[ReO3(C3H3O4)(H2O)2] (solvent: water), octahedral, singlet, ligand bound by 1 carboxyl O, protonated at carboxyl O; ligand, in any protonation state: malonate; B3LYP-D4/C-PCM with 12 explicit outer waters (remark: a species may have a lower form); mean coordination bond length ⟨Re–O(carboxyl)⟩ 2.125 Å; mean bond length ⟨Re–O_oxo⟩ 1.718 Å; average Re–OH₂ bond length 2.186 Å; number of hydrogen bonds donated to outer-sphere water molecules 3; number of hydrogen bonds accepted from outer-sphere water molecules 5
H at an interstitial site in amorphous In-Si oxide (In:Si = 14:1 at. ratio), 152-atom model no. 3, EF = E_CBM, chemical potential from ½H2; HSE06 (relaxed in HSE06) (remark: a learned potential made the glass; not checked against measurements); ΔEf of the most stable configuration among the sites, q = +1 -1.56 eV; formation energy at the most stable site in charge state -1 (hydride only at charge -1) 0.57 eV
Mg1 Se8 Zn7 (space group F-43m, #216), Bi substitutional on Se (Bi_Se), ordered alloy, 16e site, 4 Zn neighbours at a mean 2.47 Å; G0W0@r2SCAN + r2SCAN relaxation energies (remark: spin-orbit coupling matters here, and is left out; the host's gap may be too narrow; not converged with the cell's size; not checked against measurements); acceptor level (0/−1) above Ev 1.49 eV
bare Cu(111), one impact of a neutral 50 eV Ar atom, incident at 30° from the normal, on a line that passes 0.53 Å from Cu at the top and 1.92 Å from Cu at the top, slab at 0 K, depths below the host's highest atom, negative above it; r2SCAN molecular dynamics (remark: one trajectory, not a mean); ΔE_pot(t = 0.8 fs) -0.03 eV; ΔE_pot(t = 5 fs) -0.02 eV; ΔE_pot(t = 9.2 fs) 0.11 eV; ΔE_pot(t = 13.4 fs) 0.67 eV; ΔE_pot(t = 17.6 fs) 2.59 eV; ΔE_pot(t = 22.1 fs) 13.77 eV
Si(C2H5)(CH3)2-OSiH3 (cluster model of a silylated oxide or low-k film) undergoing Si-O bond cleavage by F⁻ in water, 3 added explicit waters, c(etchant) = 1 mol/L, direct no-adduct path instead of the lowest path located; PBE0-D3(BJ)/SMD//B3LYP-D4 (remark: this method missed its lab check); largest free energy barrier at 25 °C measured from the reactants or any preceding minimum 99.9 kJ mol⁻¹
p(2×2) buckled-dimer model of the bare Si0.5Ge0.5(100) surface, one impact of a neutral 35 eV Ar atom, incident along the normal, aimed at a point 0.1 Å from the highest atom, which is Ge, on a line that passes 0.09 Å from Ge at the top and 1.84 Å from Ge 1.7 Å below the top, slab at 0 K, depths below the host's highest atom, negative above it; r2SCAN molecular dynamics (remark: one trajectory, not a mean); ΔE_pot(t = 85.1 fs) 13.83 eV; ΔE_pot(t = 461.9 fs) 13.07 eV
wurtzite AlN (space group P63mc), Zr on Al's site next to interstitial N, charge 0, atom: Al with 5 N at 1.90 to 1.93 Å, 1.9 Å from the defect; r2SCAN ΔSCF (remark: such values missed their lab check, which had only other elements); Al 2p binding energy shift with respect to the pristine bulk -0.18 eV; initial-state component of the aluminum 2p XPS chemical shift, referenced to the defect-free host -0.13 eV; final-state relaxation contribution to the Al 2p BE shift from the perfect-lattice value -0.05 eV
m-HfO2, complex of a Ti substitutional on Hf and an interstitial N atom (Ti_Hf–N_i), charge +2, spin 1/2, about C1 symmetry, nucleus: Hf with 7 O at 2.03 to 2.29 Å and 1 N at 2.93 Å, 2.93 Å from the atom with the most spin; PBEsol on HSE06 geometries (remark: the isotropic part lacks core polarization); ¹⁷⁷Hf isotropic hyperfine parameter a_iso 25.1 MHz; dipolar ¹⁷⁷Hf hyperfine coupling constant T (A∥ = a_iso + 2T) 1.79 MHz
MgZn3Se4 (space group P-43m), Cr on Zn's site, an ordered alloy; DD-RSH-CAM (remark: this method missed its lab check); highest stable charge state 1 e; lowest thermodynamically stable charge state -1 e
amorphous Al2O3 on amorphous In3GaZn2O8, Zn atom (bonded to 4 O at 1.92 to 2.26 Å; 2.6 Å from the defect's centre; 0.9 Å into the amorphous In3GaZn2O8 from the interface) at an O vacancy (charge +2; 0.4 Å into the amorphous Al2O3 from the interface) in a stack; PBEsol ΔSCF on HSE06 geometries (remark: atoms' shifts narrowly missed their lab check; one small model of the interface; includes a wider rearrangement of the stack); defect-induced shift in the Zn 2p binding energy of the same atom 0.18 eV; ΔEB^initial(Zn 2p) vs. the same atom without the defect 0.18 eV; final-state contribution to the Zn 2p core-level shift relative to the same atom without the defect 0.00 eV
clean silicon (001) 2×1 surface under an equibiaxial in-plane strain of −3.0%, reaction N (adatom) + Si (top layer) → N (top layer) + Si (adatom) (incorporation of an adatom), 2.22 nm² supercell; r2SCAN+rVV10; bond length averaged over the N adatom's bonds to the host lattice 1.65 Å; mean length of the bonds between nitrogen in the uppermost layer and neighbouring host atoms 1.80 Å
MoO2Cl2* + Si* → MoO2Cl* + SiCl* on Mo3Si(110) (Si termination, precovered with 8.9 Si per nm²), supercell area of 1.35 nm²; r2SCAN+rVV10//rev-vdW-DF2 (remark: the same calculation in rev-vdW-DF2 missed its lab check on clean surfaces' barriers; the surface itself rearranges; the layer rearranges into a higher form than its reference, and a lower one may exist; a lower path, on which other bonds change too, may exist; further bonds break past the saddle); transition-state energy relative to that on the clean surface, both referenced to the gas phase 0.54 eV